* CNTi2 in I4_1/amd, no. 141, Ni_Ti defect, chemically ordered alloy: optB86b-vdW on r2SCAN geometries (remark: not checked against measurements) solution energy (against bulk Ni and bulk Ti) 5.05 eV
* wz-AlN alloyed with P at an anion fraction of 4.17%, stress-free Al48P2N46 supercell, lowest-barrier unconstrained polarization reversal pathway found in 48 f.u.: r2SCAN+rVV10 (remark: not checked against measurements) switching barrier 93.5 meV per formula unit
* rutile GeO2 (P42/mnm) with Sb on 6.25% of the Ge sites (2.2×10²¹ cm⁻³), periodic array of neutral dopants, at the undoped r2SCAN lattice: r²SCAN (remark: not checked against measurements) mean linear lattice strain if the cell were freed 1.024 %, lattice strain along c if the cell were freed 1.229 %, lattice strain perpendicular to c if the cell were freed 0.922 %, linear lattice strain per dopant density 4.58 Å³, calculated change in the band gap from the dopants' lattice strain alone -0.436 eV
* AbC CbA-stacked antiparallel heterobilayer of CdCl2 (top) and ZrSe2 (bottom), bottom-up stacking notation, uppercase anions, strained into a commensurate 1×1 cell: rev-vdW-DF2 (remark: not checked against measurements) electrostatic potential step (vacuum above minus below) 85.7 mV
* bare Mo(110), band of the symmetric Mo-O stretch of O bonded to three Mo (one mode per cell) at the reacting site after the step OMe* → O* + CH3* (earlier: OMe is adsorbed alone), 1.1 nm² cell: GGA-PBEsol (remark: such values missed their lab check in r2SCAN+rVV10; the product may have lower forms) harmonic wavenumber 540 cm-1
* adsorbed Al(C2H5)3 on the aluminum-terminated (001) surface of θ-phase CuAl2 precovered by 6.2 iodine atoms per square nanometer, cell cross-section 1.46 nm^2: r2SCAN+rVV10//rev-vdW-DF2 (remark: the same calculation in rev-vdW-DF2 missed its lab check on clean surfaces; it binds differently on the clean surface) change in adsorption energy from the clean surface (positive if weaker) 0.64 eV
* the reaction Ni(dmap)2* → Ni(dmap)* + dmap* on Ni/Si-terminated NiSi(111) precovered with 3.9 CH3 per nm², 1.54 nm² cell, dmap: 1-dimethylamino-2-propoxide: optB88-vdW//rev-vdW-DF2 (remark: the same calculation in rev-vdW-DF2 missed its lab check on clean surfaces' barriers; the barrier may be far too high, as the path may not begin at the reactant's lowest pose; the saddle has no imaginary mode on a rigid slab; the layer rearranges into a higher form than its reference, and a lower one may exist; DFT didn't follow the whole path) energy of the transition state relative to the gas-phase reactant -0.84 eV
* a-SiO2 (4.1 OH/nm²), O atom (in C3H9OSi; bonded to C and Si; accepting an H bond from O) of the adsorbed product of the step O-H* + SiHMe(OEt)2 → O-SiHMe(OEt)* + EtOH, adsorbate coverage of 0.69 per nm²: r2SCAN+rVV10 (remark: one small patch, and a learned potential made the glass; the surface is metastable, as it has a lower form; the product may have lower forms) bond length O-C 1.45 Å, bond length O-Si 1.66 Å, hydrogen-bond length from H to its acceptor (accepted from O) 1.70 Å, height above the adsorbate-free surface's top heavy atom 0.1 Å
* near-interface Si_Al in an a-Al2O3/a-InGa3Zn2O8 stack, site in the amorphous Al2O3 film, 0.3 Å off interface 2, CN = 4 (O): r²SCAN (remark: one site in one model; shallow levels aren't counted) stable charge across the gap of amorphous InGa3Zn2O8 1 e
* N-vacancy defect near the interface between Al2O3 and Al0.25Ga0.75N(0001), interface 2: N-polar Al0.25Ga0.75N(000-1) against Al2O3, site 0.9 Å into Al0.25Ga0.75N with 1 Al and 3 Ga neighbours: TASK (remark: one site in one model; shallow levels aren't counted; the defect moves or rebonds away from this site; includes a wider rearrangement of the stack) stable charge with the Fermi level at the VBM of Al0.25Ga0.75N 3 e, stable charge with the Fermi level at the CBM of Al0.25Ga0.75N 0.00 e
* α-Al2O3, (N_O–Mg_Al) defect complex, charge +3, spin 1/2, about C1 symmetry, nucleus: Al with 6 O at 1.79 to 2.15 Å, 2.56 Å from the atom with the most spin: DD-PBE0 on HSE06 geometries quadrupole coupling eQVzz/h of ²⁷Al 8.40 MHz, net spin on the atom (in its Voronoi cell) 0.002 electrons
* intergranular phosphorus diffusion along the Σ3(111)[1-10] symmetrical tilt boundary in fcc rhodium: r²SCAN (remark: this method missed its lab check) segregation energy from its most stable site in bulk Rh (negative if bound) -0.07 eV